Computed values

We ran rev-vdW-DF2 on the reaction CH3NCCH2* → CH2CNCH2* + H* on Si-terminated NiSi2(111) (remark: not checked against measurements) and found that its reaction energy relative to isolated adsorbed species, without coadsorbate interactions is 0.72 eV.
When Ca2MgPd2 (Immm) is calculated with r2SCAN+SOC + Boltzmann transport (remark: the same calculation in r2SCAN missed its lab check), the phonon-limited electron mean free path at 295 K along the a axis, calculated as ρλ divided by the phonon-limited resistivity is 20.8 nm, the b-axis electron mean free path at 295 K, ρλ/ρ_ph is 18.8 nm, the λ_c at 295 K, electron mean free path from (ρλ)_c/ρ_ph,c is 19.6 nm, the current-weighted average electronic mean free path in the a direction at 295 K is 21.5 nm, the λ_e along b (current-weighted, T = 295 K) is 19.9 nm and the current-weighted electron MFP along c at 295 K is 21.4 nm.
We ran r2SCAN with semicore states on a Zn atom (bonded to 4 O at 1.93 to 2.06 Å) in amorphous InGaZnO4 (pristine, quenched model 1) (remark: such values missed their lab check; a learned potential made the glass) and found that its C_Q (e²qQ/h) of ⁶⁷Zn is -20.6 MHz.
We ran PBE0-D3(BJ)//ωB97X-D3(BJ) on the H-loss channel forming SiF⁻ in DEA to gaseous SiHF (remark: not checked against measurements) and found that its thermochemical onset at 0 K is 2.03 eV.
We ran r2SCAN meta-GGA on cleavage through a sheet of Fe on Cu sites in the (111) plane of Cu (Fm-3m) (4.52 Fe per nm² or 1 per 4 primitive cells of the plane, neutral cell, cut between atomic planes 2.06 Å apart) (remark: this method missed its lab check) and found that its change in relaxed ideal work of fracture per Fe atom (energy at the new surface minus that in the bulk, negative if embrittling) is 0.04 eV and its relative shift of the relaxed separation work from the pure-crystal value is 0.9 %.
When the aqueous cleavage of the Si-H bond of Si(OSiH3)3-H (a cluster model of silicon's native oxide) by F⁻ with NH4⁺ (microsolvated by 3 additional H2O, c(preassociated etchant) = 1 mol/L, associative path) is calculated with PBE0-D3(BJ)/SMD//B3LYP-D4 (remark: this method missed its lab check; B3LYP-D4 and ωB97M-V disagree, so the saddle may be misplaced), the Gibbs energy of activation at 25 °C taken as the largest increase from the reactants or any preceding minimum is 72.3 kJ mol⁻¹ and the base-10 logarithm of the per-bond Eyring rate in s⁻¹ at 25 °C and a pre-associated etchant concentration of 1 mol L⁻¹ is 0.1.
We ran ωB97X-D3(BJ) on gaseous [(CuCl)2]⁺ (doublet, cation of: copper monochloride dimer) and found that its ZPE correction is 0.088 eV.
When the reaction GeH4(g) → GeH3* + H* (dissociative adsorption; GeH3 goes to the N atom and H to the Ga atom) at two bonded surface atoms (bare Ga and bare N) on clean GaN(10-10) (1.32 nm² cell) is calculated with rev-vdW-DF2//r2SCAN+rVV10 (remark: not checked against measurements), the E_ads before reaction (negative = bound) is -0.39 eV, the E(product) − E(separated reactants) is -1.82 eV and the reaction energy relative to the separated reactants, product at the best site found is -2.18 eV.
We ran HSE06 on r2SCAN geometries (VASP) on substitutional As on the Si site at the (111) intrinsic stacking fault in Si (Fd-3m) (q = +1, with respect to the same defect in the bulk) (remark: not checked against measurements; may be wrong, to judge by measurements) and found that its site energy at 0.4 Å from the fault center (hexagonal stacking) is 0.004 eV and its site energy at 2.8 Å from the fault center (hexagonal stacking) is -0.003 eV.
When the reaction Ti(N(CH3)2)2(CH3)Cl* → Ti(N(CH3)2)2Cl* + CH3* on Al-terminated γ-TiAl(110) is calculated with RPBE//rev-vdW-DF2, the E_a from the adsorbed reactant is 0.43 eV.
When gaseous Rh(NH3)⁻ (anion of: amminerhodium) is calculated with ωB97M-V//ωB97X-D3(BJ) (remark: more diffuse functions might bind the anion more; the ion is at best metastable), the GS spin multiplicity is 3.
When the gas-phase reaction Ge(hfac)2 → Ge(hfac) + hfac (hfac: hexafluoroacetylacetonato) is calculated with PBE0-D3(BJ) (remark: not checked against measurements), the bond dissociation enthalpy (BDE) at 298 K is 305.6 kJ mol⁻¹ and the entropy of reaction at 298 K and 1 bar is 205 J/(mol K).
When Ti(CH2)(CH3)Cp2 adsorbed on N/Ti-terminated TiN(100) is calculated with rev-vdW-DF2, the net Bader charge of the adsorbate is -0.58 e, the work function change upon adsorption at one adsorbate per 1.34 nm² is 0.09 eV and the upper end of the adsorbate's harmonic vibrational spectrum is 3168 1/cm.
We ran optB88-vdW//rev-vdW-DF2 on MoOF* dissociation to MoF* + O* on C/Mo(110) with 8.9 C atoms/nm² (lateral cell area: 1.12 nm²) (remark: this method puts whole depositions too far uphill; the surface itself rearranges; the layer rearranges into a higher form than its reference, and a lower one may exist; an adsorbed state may be short-lived; the layer has a lower arrangement that the search missed; may include a further rebuilding of the surface) and found that its reaction energy relative to isolated adsorbed species, without coadsorbate interactions is -0.82 eV.
We ran optB88-vdW//rev-vdW-DF2 on the reaction Co(CH2CHCH2)(CO)3* → Co(CO)3* + CH2CHCH2* on Co/Si-terminated CoSi(100) (remark: this method puts whole depositions too far uphill) and found that its reaction energy relative to isolated adsorbed species, without coadsorbate interactions is -1.68 eV.
We ran rev-vdW-DF2//r2SCAN+rVV10 on a neutral As atom on Ge's site in H-covered Ge(110) (1.36 nm² cell) (remark: r2SCAN+rVV10 missed its lab check) and found that its segregation energy from the sixth atomic layer to the top atomic layer, negative if favourable is 0.30 eV, its E(layer 2) − E(layer 6) is 0.09 eV, its ΔE_seg from layer 6 to layer 3, negative when the atom prefers layer 3 is 0.03 eV, its segregation energy from the sixth to the fourth atomic layer, negative if favourable is 0.00 eV and its segregation energy from the sixth atomic layer to the top atomic layer, with that site's H gone to the gas as ½ H2 (negative if favourable) is -1.10 eV.
We ran HSE06 hybrid DFT on the F_Se defect in monoclinic As2Se3 (P21/c) (Wyckoff position 4e, coordinated by 2 As at 2.41 Å on average) (remark: this method missed its lab check) and found that its highest stable charge state is 1 e and its minimum stable charge state is -1 e.
When ZrCl (R-3m) is calculated with optB88-vdW//rev-vdW-DF2 (remark: not checked against measurements; its phonons are doubtful), the heat of formation at 298 K from solid zirconium and Cl2 gas at 1 bar, with harmonic phonons is -1.482 eV per atom.
When the reactant complex of the gas-phase oxidative addition Rh(C2H4)Cp + CH4 → RhH(C2H4)(CH3)Cp (singlet state) is calculated with ωB97X-D3(BJ), the entropy minus the summed entropies of the isolated reactants, all at 1 bar and 298 K is -125.3 J/(mol K) and the sum of Hirshfeld atomic charges Σq over the fragment from reactant 1 is -0.04 e.
When the gas-phase reaction Ba(NEtMe)2 → Ba(NEtMe) + NEtMe is calculated with a collision-limit estimate on r2SCAN-D4//PBE0-D3(BJ) (remark: not checked against measurements), the log10 of an upper bound on the high-pressure rate constant in s⁻¹ at 200 °C is -7.6, the log10 of an upper bound on the high-pressure rate constant in s⁻¹ at 300 °C is -2.9 and the log10 of an upper bound on the high-pressure rate constant in s⁻¹ at 400 °C is 0.5.
When the etch step (*Ge)(*GeH)2GeH + H2(g) → (*Ge)(*GeH)GeH2 + *GeH2 (H2 breaking the Ge-Ge chain bond) on Ge(110):H (1 H per top Ge) (1.36 nm² slab model) is calculated with r2SCAN+rVV10, the Ge-H distance at the transition state (a bond that the reaction forms, shorter of two) is 1.90 Å, the Ge-H distance at the transition state (a bond that the reaction forms, longer of two) is 2.12 Å, the scissile H–H bond length in the transition-state geometry is 0.85 angstrom, the scissile Ge–Ge bond length in the transition-state geometry is 3.35 angstrom and the lower bound on the imaginary frequency of the transition state is 890 1/cm.
When the aqueous equilibrium [MoO2(OH)2(H2O)] + HF ⇌ [MoO2F(OH)(H2O)2] is calculated with ωB97M-V/SMD//B3LYP-D4 with no outer waters (remark: not checked against measurements, and ωB97M-V/SMD's mean absolute error on binding constants is 8.1 log units), the log K value for the reaction at 25 °C is 5.6 and the standard free energy of reaction (ΔG°_r, 25 °C) is -31.9 kJ mol⁻¹.
We ran ωB97M-V//ωB97X-D3(BJ) on the reaction Rh(OH)2⁺(g) → Rh(OH)⁺(g) + OH(g) (remark: not checked against measurements; a ground state's spin is unsure) and found that its reaction energy for dissociation at 0 K is 2.49 eV.
When gaseous BH2(CF3) (name: (trifluoromethyl)borane) is calculated with r2SCAN-D4//ωB97X-D3(BJ) (remark: not checked against measurements), the vertical electron affinity (VEA) is 0.88 eV, the adiabatic electron affinity is 1.21 eV and the E(neutral) − E(anion) at the anion's equilibrium geometry is 1.43 eV.